Calculated properties

formula & symmetry & method & formation energy [eV/atom] \\
\hline
CsCdZn3As3 & Pmm2 & OFR2 & -0.31 \\